First-principles data

Task: estimate the DFT (LDA) result for Ag6TeSe5 in P3m1, #156 (-0.75% strain applied along the [0001] axis).
Answer: DOS near E_F (about ±0.4 eV) 0.340 states/eV per atom

Task: estimate the r2SCAN+rVV10 result for ZrPd4Te5Se5 in P3m1, #156.
Answer: DOS near E_F (about ±0.4 eV) 0.399 states/eV per atom

Q: What does DFT (LDA) give for ZrP2 in Pnma (-1.5% uniaxial strain along [010]) (remark: doubtful: the average over energy may be far from the value at the Fermi level itself, and can even change the other way)?
A: The DOS near E_F (about ±0.4 eV) is 0.178 states/eV per atom.

Q: What does DFT (LDA) give for NbTiSi4 in C2/m, #12 ((001) biaxial strain, ε = +0.75%)?
A: The DOS near E_F (about ±0.4 eV) is 0.401 states/eV per atom, the E_strained − E_unstrained is 1.235 meV per atom and the average of the two in-plane principal stresses (tension taken as positive) is 1.977 GPa.

Task: estimate the DFT-r2SCAN result for In5GaSb6 in C2/m, #12 (under 2 GPa) (remark: doubtful).
Answer: DOS near E_F (about ±0.4 eV) 0.495 states/eV per atom

Q: What does DFT-PBE give for ordered MoSi0.5Ge1.5 in Pm, #6?
A: The DOS near E_F (about ±0.4 eV) is 0.141 states/eV per atom.

Q: What does WC give for HoPtBi in P42/mmc, #131 (remark: doubtful: the average over energy may be far from the value at the Fermi level itself, and can even change the other way)?
A: The DOS near E_F (about ±0.4 eV) is 3.596 states/eV per atom.

Q: What does DFT (LDA) give for RuCo2TiSi8 in P4/mmm, #123 (in the RuCo2NiSi8 lattice)?
A: The DOS near E_F (about ±0.4 eV) is 0.464 states/eV per atom.

Task: estimate the DFT-PBEsol result for InLiO in P4/mmm, #123.
Answer: DOS near E_F (about ±0.4 eV) 0.157 states/eV per atom

Q: What does revTPSS give for WMoGe2Si2 in Cm (-1% biaxial strain in the (010) plane)?
A: The DOS near E_F (about ±0.4 eV) is 0.180 states/eV per atom.

Task: estimate the TPSS result for Ga3N2Sb in P3m1, #156 (remark: doubtful).
Answer: DOS near E_F (about ±0.4 eV) 0.201 states/eV per atom

Q: What does DFT-PBEsol give for Hf3Zr3Al6C10 in P-3m1 (-1% uniaxial strain along [0001])?
A: The DOS near E_F (about ±0.4 eV) is 0.091 states/eV per atom, the E_strained − E_unstrained is 1.369 meV per atom and the uniaxial stress σ (positive in tension) is -3.482 GPa.

Task: estimate the DFT-r2SCAN result for Re2MoO9 in I4/mmm, #139 (I4/mmm ordering, 56% unlike pairs).
Answer: DOS near E_F (about ±0.4 eV) 0.189 states/eV per atom

Task: estimate the DFT-PBE result for Hf5NbN6 in C2/m.
Answer: DOS near E_F (about ±0.4 eV) 0.303 states/eV per atom

Task: estimate the DFT-PBEsol result for WMoSi4 in Cmme (-1% biaxial strain in the (010) plane).
Answer: DOS near E_F (about ±0.4 eV) 0.122 states/eV per atom, E_strained − E_unstrained 4.403 meV per atom and average of the two in-plane principal stresses (tension taken as positive) -5.302 GPa

Task: estimate the RPBE result for Mn3S4 in Fd-3m, #227 (remark: not the ground state).
Answer: DOS near E_F (about ±0.4 eV) 0.667 states/eV per atom, degree of spin polarisation around E_F 28.38 % and largest atomic spin magnetic moment 4.053 Bohr magnetons

Task: estimate the DFT-r2SCAN result for WRu3O8 in Pmmm, #47 ((001) biaxial strain, ε = +0.5%).
Answer: DOS near E_F (about ±0.4 eV) 0.671 states/eV per atom, E_strained − E_unstrained 0.968 meV per atom and average of the two in-plane principal stresses (tension taken as positive) 3.251 GPa

Task: estimate the revTPSS result for BaMoP2O8 in C2/m (+2% uniaxial strain along [001]) (remark: doubtful).
Answer: DOS near E_F (about ±0.4 eV) 0.228 states/eV per atom and degree of spin polarisation around E_F 99.97 %

Q: What does DFT-PBEsol give for Fe9PtSn2 in Cmmm, #65 (+3.6% strain applied along the [100] axis)?
A: The DOS near E_F (about ±0.4 eV) is 0.880 states/eV per atom, the degree of spin polarisation around E_F is -37.38 %, the largest atomic spin magnetic moment is 2.397 Bohr magnetons, the E_strained − E_unstrained is 5.751 meV per atom and the uniaxial stress σ (positive in tension) is 3.717 GPa.

Q: What does PBE+D3(BJ) give for W2Nb2Se7Te in P3m1?
A: The DOS near E_F (about ±0.4 eV) is 0.420 states/eV per atom.

Task: estimate the PBE+D3 result for ordered Si2.5Ge0.5P4 in Pm, #6 ((010) biaxial strain, ε = +3%).
Answer: DOS near E_F (about ±0.4 eV) 0.173 states/eV per atom

Task: estimate the DFT-r2SCAN result for TaPO in P21/c.
Answer: DOS near E_F (about ±0.4 eV) 0.314 states/eV per atom

Q: What does DFT-PBEsol give for MgTi11Si8 in P4/m (-0.8% biaxial strain in the (001) plane)?
A: The DOS near E_F (about ±0.4 eV) is 0.752 states/eV per atom.

Task: estimate the SCAN result for WMo2N3 in P63/mmc.
Answer: DOS near E_F (about ±0.4 eV) 0.446 states/eV per atom

Task: estimate the DFT-PBEsol result for FeZnO2 in C2/m, #12 (remark: not the ground state; doubtful).
Answer: DOS near E_F (about ±0.4 eV) 0.577 states/eV per atom

Q: What does DFT (LDA) give for PbSi3C3Sn in P3m1, #156 (+3% strain along [11-20], no Poisson relaxation) (remark: doubtful: the cells may differ in a second way, such as a distortion that only some of them made, so their differences needn't come from the stated change)?
A: The DOS near E_F (about ±0.4 eV) is 0.215 states/eV per atom.

Q: What does DFT (LDA) give for WTaS4 in P21/m, #11 (under 6 GPa)?
A: The DOS near E_F (about ±0.4 eV) is 0.332 states/eV per atom.

Task: estimate the DFT-PBEsol result for ordered TiTa0.5Nb0.5O4 in Pm, #6 ((100) biaxial strain, ε = +0.8%) (remark: doubtful).
Answer: DOS near E_F (about ±0.4 eV) 0.476 states/eV per atom

Task: estimate the WC result for Sr2TiRuO6 in I4/m, #87.
Answer: DOS near E_F (about ±0.4 eV) 0.500 states/eV per atom and largest atomic spin magnetic moment 0.005 Bohr magnetons

Q: What does PBE+D3(BJ) give for WNb3S7Se in P3m1, #156 ((0001) biaxial strain, ε = -0.5%) (remark: doubtful)?
A: The DOS near E_F (about ±0.4 eV) is 0.531 states/eV per atom.

Task: estimate the DFT (LDA) result for NbIrSi in Pnma, #62.
Answer: DOS near E_F (about ±0.4 eV) 0.399 states/eV per atom

Q: What does LDA+U give for Ni2AlO4 in Fd-3m, #227?
A: The DOS near E_F (about ±0.4 eV) is 0.329 states/eV per atom, the degree of spin polarisation around E_F is 99.96 % and the largest atomic spin magnetic moment is 1.571 Bohr magnetons.